At the PBE+D3(BJ) level, a sheet of TlGaTeS (space group R3m) (4 layers) shows a work function Φ of 4.56 eV.
According to LDA, a (010)-oriented slab of MoW (≈9-Å-thick layer, film plane {110} in the underlying cubic frame, outermost Mo exchanged for Nb) has a density of states within about 0.2 eV of the Fermi energy of 0.710 states/eV per atom.
According to AM05, AgCsF3 (space group No. 140) (remark: doubtful: it includes the strain energy of another functional's geometry) has a formation energy per atom of -1.82 eV per atom.
According to r²SCAN+rVV10, Sr3Ta2NbO9 (space group P-3m1) has a formation energy per atom of -3.18 eV per atom.
At the WC level, a neutral In vacancy (site 3 of 3) in AlInN2 (space group No. 156) (calculated in a cell of 36 atoms) (remark: doubtful: the moment doesn't fit the electron count, so bands are partly filled on this k-mesh) shows a M_tot per cell of 2.704 Bohr magnetons and a highest spin magnetic moment among all atomic sites of 0.615 Bohr magnetons.
At the LDA level, the (11-20) surface plane of titanium monosulfide (TiS) (space group No. 187) (11.2 Å thin film) shows a work function Φ of 3.85 eV.
According to PBEsol, the (100) surface plane of barium tritelluride (BaTe3) (space group No. 113) (15.8 Å thin film) has an ionization energy of 4.99 eV.
At the PBE level, a N atom occupying an O lattice site (site 4 of 8) in Ti2ZrHfO8 (space group No. 25) (1 out of 16) shows an a-axis length of 3.898 Å, a lattice parameter b of 3.963 Å, a lattice constant c of 10.24 Å, an average distance from the dopant site to its 3 nearest neighbors of 2.152 Å and a relative variation of the volume per atom of 0.967 %.
According to PBEsol, an As atom occupying a S lattice site in TaInS2Se2 (space group No. 14) (25% As doping) (remark: doubtful: the average over energy may be far from the value at the Fermi level itself, and can even change the other way) has a density of states within about 0.4 eV of the Fermi energy of 0.350 states/eV per atom.
According to r²SCAN+rVV10, the neutral S self-interstitial in Sb4S3Te3 (space group No. 2) (pure-element reservoirs, 30-atom supercell) (remark: doubtful: it includes the strain energy of another functional's geometry) has a ΔEf of 2.24 eV.
At the r2SCAN level, NaLiBaCa5N2 (space group Amm2) (remark: doubtful: it includes the strain energy of another functional's geometry) shows an enthalpy of mixing ΔH_mix from the P-6m2 end members NaLiBa6N2 and NaLiCa6N2 of 16.44 meV per atom.
According to vdW-DF, a neutral Ni-on-S antisite defect (site 2 of 2) in nickel phosphorus trisulfide (NiPS3) (space group No. 12) (calculated in a cell of 30 atoms) has a M_tot per cell of 0.000 Bohr magnetons and a highest spin magnetic moment among all atomic sites of 1.128 Bohr magnetons.
At the PET-MAD-S 1.6 (machine-learned potential) level, ZnMgRb2H6 (space group No. 225) shows a maximum phonon frequency at Γ (simulation cell) of 1213 1/cm and an enthalpy of mixing ΔH_mix from the Pm-3m end members RbMgH3 and RbZnH3 of 10.05 meV per atom.
At the LDA level, the (110) surface plane of tin monosulfide (SnS) (space group No. 62) (7.5 Å thin film) shows a calculated band gap of 0.99 eV. As measured, bulk SnS (orthorhombic, Pnma) has a band gap of 1.1 eV (approximate).
At the PET-OMAD-S (machine-learned potential) level, the GeSi4C (11-20) surface (space group No. 156) (7.2 Å thin film) shows an E_surf of 0.94 J m⁻².
At the PBE level, the (11-20) surface of CoCu (space group P-6m2) (4.9 Å film) shows a magnetic moment of 0.85 μB/atom.
At the r2SCAN level, Al3Cu2 (space group No. 166) shows a calculated band gap of 0.00 eV.
According to PBEsol, the fcc zirconium (111) surface (7.7 Å thin film) has an E_surf of 1.70 J m⁻². When Zr (α (hcp), P63/mmc) is measured, the mean surface energy is 1.9 J/m².
According to SevenNet-0 (machine-learned potential), a neutral Te-on-Ge antisite defect in α-germanium telluride (space group No. 160) (in-plane strain: +1.6% biaxial, plane: (0001), cell size: 32 atoms, μ_Ge at the Ge-rich limit) has a ΔEf of 0.81 eV.
At the r2SCAN level, sodium trisulfide (Na2S3) (space group No. 36) shows a formation energy per atom of -0.82 eV per atom. As measured, Na2S3 (phase not stated) has a formation enthalpy of -103.4 kcal/mol (298 K).
At the PBEsol level, the (110) surface of CoPtAuCu (space group Pmm2) (8.9 Å film) (remark: doubtful: it includes the strain energy of another functional's geometry) shows an E_surf of 1.92 J m⁻².
At the PBE level, the (100) surface of WMoGe2Si2 (space group Cmmm) (9.3 Å film) shows an E_surf of 1.86 J m⁻².
At the PBE level, the (100) surface of YFe2Si2 (space group I4/mmm) (9.8 Å film) (remark: doubtful) shows a density of states within about 0.2 eV of the Fermi energy of 1.111 states/eV per atom.
According to LDA, a neutral Sb interstitial in SnGe2Sb2Te6 (space group Cm) (33-atom cell, from the pure elements) (remark: doubtful: it includes the strain energy of another functional's geometry) has a ΔEf of 0.82 eV.
According to PBEsol, Si5C2Ge3 (space group No. 8) has a volume per atom of 16.0 Å³/atom.
At the LDA level, the TiZrSi2 (010) surface (space group No. 26) (10.2 Å thin film) shows an avg. NN distance rNN of 2.488 Å, a slab thickness between the outermost nuclei of 9.183 Å and a minimum interatomic distance of 2.357 Å.
At the r2SCAN level, magnesium plumbide (Mg2Pb) (space group No. 164) shows an a-axis length of 3.380 Å, a lattice constant c of 7.632 Å, a crystallographic density Dx of 5.627 g/cm^3, an avg. NN distance rNN of 3.181 Å and a minimum interatomic distance of 3.157 Å. When Mg2Pb (antifluorite, Fm-3m) is measured, the density is 5.1 g/cm³.
At the PBE level, the ZnCdS2 (11-20) surface (space group No. 160) (4.0 Å thin film) shows an E_surf of 0.26 J m⁻².
According to PBE, a neutral Sn vacancy in a sheet of SnCdCl6 (calculated in a cell of 32 atoms) has a M_tot per cell of 2 Bohr magnetons and a highest spin magnetic moment among all atomic sites of 0.161 Bohr magnetons.
At the HSE06@PBE level, BiGaO3 (space group R3c) shows a calculated largest eigenvalue gap in the neighborhood of the Fermi level of 4.162 eV and a calculated energy gap between occupied and unoccupied states of 4.162 eV.
At the LDA level, the (001) surface plane of copper (Cu) (space group No. 225) (3.6 Å thin film) shows a work function Φ of 5.12 eV. In experiments on the (001) surface of Cu (Fm-3m), the work function is 4.59 eV (fcc, single crystal, (001) face).
At the optB88-vdW level, the Fe2LaGe2 (100) surface (space group No. 139) (8.2 Å thin film) (remark: doubtful) shows a work function Φ of 4.32 eV.